formula	case	method	remark	result
cubic SrTiO₃ (Pm-3m) with Ta at 3.7% of the Ti positions and a dopant density of 6.2 × 10²⁰ /cm³	neutral dopants in a periodic supercell, undoped r2SCAN lattice parameters, without SOC	r2SCAN	not checked against measurements; forms that distort the whole host were lower	energy of the lowest VBM-derived level in the doped crystal relative to the undoped VBM -0.148 eV; spectral weight carried by the lowest component of the split valence band maximum 10 %; doping shift ΔEv of the second-lowest-energy component of the split VB edge -0.034 eV; spectral weight of the second-lowest VBM-derived level 89 %
AlN (P63mc) with Sb on 2.78% of the N sites (1.3×10²¹ cm⁻³)	periodic array of neutral dopants, at the undoped r2SCAN lattice, no spin-orbit coupling	LAK on r2SCAN geometries	not checked against measurements	energy of the lowest VBM-derived level in the doped crystal relative to the undoped VBM -0.163 eV; spectral weight carried by the lowest component of the split valence band maximum 85 %; doping shift ΔEv of the second-lowest-energy component of the split VB edge 1.497 eV; spectral weight of the second-lowest VBM-derived level 9 %
anatase TiO₂ (I41/amd) with Ce at 6.25% of the Ti positions and a dopant density of 1.8 × 10²¹ /cm³	neutral dopants in a periodic supercell, undoped r2SCAN lattice parameters, without SOC	TASK on r2SCAN geometries	not checked against measurements	energy of the lowest VBM-derived level in the doped crystal relative to the undoped VBM -0.380 eV; spectral weight carried by the lowest component of the split valence band maximum 10 %; doping shift ΔEv of the second-lowest-energy component of the split VB edge -0.033 eV; spectral weight of the second-lowest VBM-derived level 22 %; ΔEVB of the third-lowest split valence band edge level on doping 0.066 eV; weight of the third-lowest level split from the VBM 56 %
phosphorus-doped γ-InSe, R3m, with P substituting for 2% of the Se atoms (3.4×10²⁰ /cm³)	bulk layered host, neutral dopants in periodic supercell geometry at the site neighboring 3 In (bottom half of the layer in z), lattice held at undoped r2SCAN+rVV10 values, site sym. 3m, w/o SOC	LAK on r2SCAN+rVV10 geometries	not checked against measurements; another form is close in energy, and other methods may prefer it	energy of the lowest VBM-derived level in the doped crystal relative to the undoped VBM -0.493 eV; spectral weight carried by the lowest component of the split valence band maximum 8 %; doping shift ΔEv of the second-lowest-energy component of the split VB edge 0.096 eV; spectral weight of the second-lowest VBM-derived level 91 %
cubic BN (F-43m) with Cd on 3.12% of the B sites (2.7×10²¹ cm⁻³)	periodic array of neutral dopants, at the undoped r2SCAN lattice, no spin-orbit coupling	LAK on r2SCAN geometries	not checked against measurements; the valence band edge is ill-defined	energy shift on doping of the lowest component of the split valence band maximum in the majority-spin channel -0.533 eV; spectral weight of the lowest level of the split valence band edge (majority spin) 56 %; ΔE_VBM (doped − undoped, 2nd-lowest sublevel, maj. spin) 0.628 eV; host VBM character of the second-lowest VBM-derived majority-spin level 37 %
P-substituted GaN (P63mc, N-site dopant fraction 1.39%, dopant density 6.1×10²⁰ cm⁻³)	neutral dopants in a periodic supercell, undoped r2SCAN lattice parameters, without SOC	LAK on r2SCAN geometries	not checked against measurements	energy of the lowest VBM-derived level in the doped crystal relative to the undoped VBM -0.152 eV; spectral weight carried by the lowest component of the split valence band maximum 28 %; doping shift ΔEv of the second-lowest-energy component of the split VB edge 0.134 eV; spectral weight of the second-lowest VBM-derived level 66 %
InGaZnO4 (R3m) with Mn on 11.1% of the Ga sites (1.4×10²¹ cm⁻³)	crystal with Ga and Zn in separate layers, periodic array of neutral dopants, at the undoped r2SCAN lattice, no spin-orbit coupling	r2SCAN	not checked against measurements; the valence band edge is ill-defined	energy shift on doping of the lowest component of the split valence band maximum in the majority-spin channel -0.303 eV; spectral weight of the lowest level of the split valence band edge (majority spin) 10 %; ΔE_VBM (doped − undoped, 2nd-lowest sublevel, maj. spin) -0.001 eV; host VBM character of the second-lowest VBM-derived majority-spin level 61 %; shift on doping of the third level from the bottom of the split valence band edge, spin majority 0.217 eV; spectral weight of the third-lowest level into which the valence band edge splits, majority spin 25 %
Zn2SnO4 (P4122) with Zr on 6.25% of the Zn sites (1.5×10²¹ cm⁻³)	periodic array of neutral dopants, site beside 6 O, at the undoped r2SCAN lattice, site symmetry 2, no spin-orbit coupling	r2SCAN	not checked against measurements; another form is close in energy, and other methods may prefer it	energy of the lowest VBM-derived level in the doped crystal relative to the undoped VBM -0.436 eV; spectral weight carried by the lowest component of the split valence band maximum 10 %; doping shift ΔEv of the second-lowest-energy component of the split VB edge -0.101 eV; spectral weight of the second-lowest VBM-derived level 42 %; ΔEVB of the third-lowest split valence band edge level on doping 0.044 eV; weight of the third-lowest level split from the VBM 27 %
cubic SrTiO3 (Pm-3m) with Si on 3.7% of the Ti sites (6.2×10²⁰ cm⁻³)	periodic array of neutral dopants, at the undoped r2SCAN lattice, no spin-orbit coupling	LAK on r2SCAN geometries	not checked against measurements	energy of the lowest VBM-derived level in the doped crystal relative to the undoped VBM -0.019 eV; spectral weight carried by the lowest component of the split valence band maximum 29 %; doping shift ΔEv of the second-lowest-energy component of the split VB edge 0.068 eV; spectral weight of the second-lowest VBM-derived level 69 %
O-substituted BAs (F-43m, As-site dopant fraction 6.25%, dopant concentration 2.3×10²¹ cm⁻³)	neutral dopant superlattice, r2SCAN cell parameters of the undoped host, mm2 (C2v) symmetry at the dopant, SOC excluded	TASK on r2SCAN geometries	not checked against measurements; the valence band edge is ill-defined	energy shift on doping of the lowest component of the split valence band maximum in the majority-spin channel -0.461 eV; spectral weight of the lowest level of the split valence band edge (majority spin) 42 %; ΔE_VBM (doped − undoped, 2nd-lowest sublevel, maj. spin) 0.199 eV; host VBM character of the second-lowest VBM-derived majority-spin level 23 %; shift on doping of the third level from the bottom of the split valence band edge, spin majority 1.097 eV; spectral weight of the third-lowest level into which the valence band edge splits, majority spin 16 %
Zr-substituted In₂O₃ (Ia-3, 1.56% of In atoms replaced, dopant density 4.8×10²⁰ cm⁻³)	neutral dopant in a periodic supercell, site coordinated by 6 O, undoped r2SCAN lattice parameters, site symmetry 2, without SOC	LAK on r2SCAN geometries	not checked against measurements; another form is close in energy, and other methods may prefer it	energy of the lowest VBM-derived level in the doped crystal relative to the undoped VBM -0.157 eV; spectral weight carried by the lowest component of the split valence band maximum 12 %; doping shift ΔEv of the second-lowest-energy component of the split VB edge -0.010 eV; spectral weight of the second-lowest VBM-derived level 86 %
substitutionally doped 2H-MoTe₂ (P63/mmc, V on Mo, site fraction 12.5%, N_V = 1.6×10²¹ cm⁻³)	layered bulk, neutral dopants in a periodic supercell, undoped r2SCAN+rVV10 lattice parameters, without SOC	HSE06 on r2SCAN+rVV10 geometries	not checked against measurements; the valence band edge is ill-defined	shift of the lowest minority-spin VBM-derived level upon doping -0.405 eV; minority-spin spectral weight of the lowest VBM sublevel 33 %; change in energy with doping of the next-to-lowest level split from the top of the valence band, for minority spin 0.316 eV; spectral weight of the second-lowest-energy component of the split valence band maximum in the minority-spin channel 61 %
2H-WSe2 (P63/mmc) with Hf on 4.17% of the W sites (6.7×10²⁰ cm⁻³)	bulk layered crystal, periodic array of neutral dopants, at the undoped r2SCAN+rVV10 lattice, no spin-orbit coupling	TASK on r2SCAN+rVV10 geometries	not checked against measurements; its carriers are neither clearly free nor bound; the valence band edge is ill-defined	energy of the lowest VBM-derived level in the doped crystal relative to the undoped VBM -0.543 eV; spectral weight carried by the lowest component of the split valence band maximum 14 %; doping shift ΔEv of the second-lowest-energy component of the split VB edge 0.153 eV; spectral weight of the second-lowest VBM-derived level 84 %
γ-InSe (R3m) with P on 6.25% of the Se sites (1.1×10²¹ cm⁻³)	bulk layered crystal, periodic array of neutral dopants, site beside 3 In (in its layer's lower half, along z), at the undoped r2SCAN+rVV10 lattice, site symmetry 3m, no spin-orbit coupling	TASK on r2SCAN+rVV10 geometries	not checked against measurements; another form is close in energy, and other methods may prefer it	energy of the lowest VBM-derived level in the doped crystal relative to the undoped VBM -1.059 eV; spectral weight carried by the lowest component of the split valence band maximum 7 %; doping shift ΔEv of the second-lowest-energy component of the split VB edge 0.251 eV; spectral weight of the second-lowest VBM-derived level 91 %
MgZnO₂ in space group Pmc2₁ with 3.12% Ga substitution on the Mg sublattice, 6.6×10²⁰ cm⁻³	ordered alloy supercell, periodic charge-neutral doping, pristine r2SCAN lattice constants, SOC not included	r2SCAN	not checked against measurements	energy of the lowest VBM-derived level in the doped crystal relative to the undoped VBM -0.051 eV; spectral weight carried by the lowest component of the split valence band maximum 25 %; doping shift ΔEv of the second-lowest-energy component of the split VB edge 0.007 eV; spectral weight of the second-lowest VBM-derived level 68 %
Si (Fd-3m) with Be on 3.12% of the Si sites (1.5×10²¹ cm⁻³)	periodic array of neutral dopants, at the undoped r2SCAN lattice, no spin-orbit coupling	TASK on r2SCAN geometries	not checked against measurements	energy of the lowest VBM-derived level in the doped crystal relative to the undoped VBM -0.916 eV; spectral weight carried by the lowest component of the split valence band maximum 8 %; doping shift ΔEv of the second-lowest-energy component of the split VB edge 0.370 eV; spectral weight of the second-lowest VBM-derived level 91 %
crystalline silicon (Fd-3m) with 7.7×10²⁰ cm⁻³ of cadmium impurities occupying 1.56% of the lattice sites	neutral dopants in a periodic supercell, undoped r2SCAN lattice parameters, without SOC	HSE06 on r2SCAN geometries	not checked against measurements; its carriers are neither clearly free nor bound; the valence band edge is ill-defined	shift of the lowest minority-spin VBM-derived level upon doping -0.350 eV; minority-spin spectral weight of the lowest VBM sublevel 53 %; change in energy with doping of the next-to-lowest level split from the top of the valence band, for minority spin 0.740 eV; spectral weight of the second-lowest-energy component of the split valence band maximum in the minority-spin channel 44 %
InAlP₂ (P-4m2) with a substitutional Cd concentration of 3.4×10²⁰/cm³ (3.12% of In lattice sites)	ordered alloy supercell, periodic charge-neutral doping, pristine r2SCAN lattice constants, SOC not included	LAK on r2SCAN geometries	not checked against measurements	energy of the lowest VBM-derived level in the doped crystal relative to the undoped VBM -0.220 eV; spectral weight carried by the lowest component of the split valence band maximum 14 %; doping shift ΔEv of the second-lowest-energy component of the split VB edge 0.078 eV; spectral weight of the second-lowest VBM-derived level 85 %
4H-SiC (P63mc) with Tl on 1.56% of the C sites (7.6×10²⁰ cm⁻³)	periodic array of neutral dopants, site beside 4 Si (hexagonal), at the undoped r2SCAN lattice, site symmetry 3m, no spin-orbit coupling	TASK on r2SCAN geometries	not checked against measurements; another form is close in energy, and other methods may prefer it	energy shift on doping of the lowest component of the split valence band maximum in the majority-spin channel -0.122 eV; spectral weight of the lowest level of the split valence band edge (majority spin) 86 %; ΔE_VBM (doped − undoped, 2nd-lowest sublevel, maj. spin) 1.668 eV; host VBM character of the second-lowest VBM-derived majority-spin level 9 %
anatase TiO₂ (I41/amd) with F at 3.12% of the O positions and a dopant density of 1.8 × 10²¹ /cm³	neutral dopants in a periodic supercell, undoped r2SCAN lattice parameters, without SOC	LAK on r2SCAN geometries	not checked against measurements	energy of the lowest VBM-derived level in the doped crystal relative to the undoped VBM -0.133 eV; spectral weight carried by the lowest component of the split valence band maximum 23 %; doping shift ΔEv of the second-lowest-energy component of the split VB edge -0.061 eV; spectral weight of the second-lowest VBM-derived level 67 %
MoSe₂ (2H polytype, P63/mmc) containing 6.7×10²⁰ Ti atoms per cm³ on 4.17% of its Mo lattice sites	layered bulk, neutral dopants in a periodic supercell, undoped r2SCAN+rVV10 lattice parameters, without SOC	HSE06 on r2SCAN+rVV10 geometries	not checked against measurements; its carriers are neither clearly free nor bound; the valence band edge is ill-defined	energy of the lowest VBM-derived level in the doped crystal relative to the undoped VBM -0.484 eV; spectral weight carried by the lowest component of the split valence band maximum 20 %; doping shift ΔEv of the second-lowest-energy component of the split VB edge 0.252 eV; spectral weight of the second-lowest VBM-derived level 78 %
Mo-substituted ZnO (P63mc, Zn-site dopant fraction 1.39%, dopant density 5.9×10²⁰ cm⁻³)	neutral dopants in a periodic supercell, lattice constants fixed at the undoped r2SCAN values, 3m site symmetry, without SOC	LAK on r2SCAN geometries	not checked against measurements	energy shift on doping of the lowest component of the split valence band maximum in the majority-spin channel -0.298 eV; spectral weight of the lowest level of the split valence band edge (majority spin) 16 %; ΔE_VBM (doped − undoped, 2nd-lowest sublevel, maj. spin) 0.050 eV; host VBM character of the second-lowest VBM-derived majority-spin level 74 %
InGaZnO4 (R3m) with B on 25% of the Zn sites (3.1×10²¹ cm⁻³)	crystal with Ga and Zn in separate layers, periodic array of neutral dopants, at the undoped r2SCAN lattice, site symmetry m, no spin-orbit coupling	TASK on r2SCAN geometries	not checked against measurements; the host is distorted throughout the cell; another form is close in energy, and other methods may prefer it; the valence band edge is ill-defined	energy of the lowest VBM-derived level in the doped crystal relative to the undoped VBM -0.074 eV; spectral weight carried by the lowest component of the split valence band maximum 17 %; doping shift ΔEv of the second-lowest-energy component of the split VB edge -0.019 eV; spectral weight of the second-lowest VBM-derived level 22 %
MgZnO₂:Sn (space group Pmc2₁) with Sn substituting 6.25% of Mg, [Sn_Mg] = 1.3×10²¹ cm⁻³	ordered alloy supercell, periodic charge-neutral doping, pristine r2SCAN lattice constants, SOC not included	r2SCAN	not checked against measurements	energy of the lowest VBM-derived level in the doped crystal relative to the undoped VBM -0.112 eV; spectral weight carried by the lowest component of the split valence band maximum 43 %; doping shift ΔEv of the second-lowest-energy component of the split VB edge 0.088 eV; spectral weight of the second-lowest VBM-derived level 45 %